We ran MACE-MPA-0 (machine-learned potential) on monoclinic ZrNbO4F (C2/m, #12) and found that its volume is 19.3 Å³ per atom.
When tetragonal Ca2MgRh2 (P4/mbm, #127) is calculated with DFT (PBEsol), the volume is 20.7 Å³ per atom.
When monoclinic La5NO2S4 (C2/m, #12) is calculated with SevenNet-0 (machine-learned potential), the volume is 22.2 Å³ per atom.
When ilmenite-type ZnTiO3 (R-3) is calculated with rigid-ion Morse (force field), the volume is 10.4 Å³ per atom.
When Fe2PdNi2 (P4/mbm) is calculated with MACE-MPA-0 (machine-learned potential), the volume is 12.7 Å³ per atom.
When rhombohedral TiTa3Nb2Ge3 (R3, #146) is calculated with PET-OMat-S (machine-learned potential), the volume is 18.3 Å³ per atom.
When Rh4CoGa5 (P4/mmm) is calculated with r2SCAN meta-GGA (remark: doubtful), the volume is 13.2 Å³ per atom.
We ran r2SCAN meta-GGA on orthorhombic UPO4Cl (Cmcm, #63) and found that its volume is 15.6 Å³ per atom.
When tetragonal CsK3V4N8 (P-4m2, #115) is calculated with HSE06 hybrid DFT, the volume is 17.2 Å³ per atom.
We ran HSE06 hybrid DFT on MgTiN2 (Pnma) and found that its volume is 11.3 Å³ per atom.
We ran DFT (PBEsol) on monoclinic CaLi4P2 (C2/m, #12) and found that its volume is 16.4 Å³ per atom.
We ran HSE06 hybrid DFT on orthorhombic Sc2Mn3Cd4 (Fmmm, #69) and found that its volume is 20.7 Å³ per atom.
When tetragonal InBN2 (I-42d, #122) is calculated with HSE06 hybrid DFT, the volume is 9.5 Å³ per atom.
We ran PET-MAD-S 1.6 (machine-learned potential) on rhombohedral MgLaAu4Zn2 (R-3m, #166) and found that its volume is 19.5 Å³ per atom.
We ran r2SCAN meta-GGA on monoclinic KAlTi2O6 (C2/c, #15) and found that its volume is 14.8 Å³ per atom.
We ran PET-MAD-S 1.6 (machine-learned potential) on cubic LiNbOsSn (F-43m, #216) and found that its volume is 16.0 Å³ per atom.
When Sc4SbTe3S (Cm) is calculated with DFT (PBEsol), the volume is 24.8 Å³ per atom.
We ran r2SCAN+rVV10 on SnSi4C3Ge2 (Imm2) and found that its volume is 16.0 Å³ per atom.
When orthorhombic RbCsAu4AsP (F222, #22) is calculated with DFT (PBEsol), the volume is 32.4 Å³ per atom.
When tetragonal PtAg3 (I4/mmm, #139) is calculated with r2SCAN meta-GGA, the volume is 16.6 Å³ per atom.
When monoclinic Lu2TaNbO8 (P2, #3) is calculated with DFT (PBEsol), the volume is 11.7 Å³ per atom.
We ran rVV10 on orthorhombic ordered Sn0.5Ge0.5Te (Pmc21, #26) and found that its volume is 32.0 Å³ per atom.
When orthorhombic Sc2O2ClBr (Pmm2, #25) is calculated with r2SCAN+D3(BJ)-ATM, the volume is 19.4 Å³ per atom.
When Ni7Zn3 (C2/m) is calculated with DFT (PBEsol), the volume is 11.0 Å³ per atom.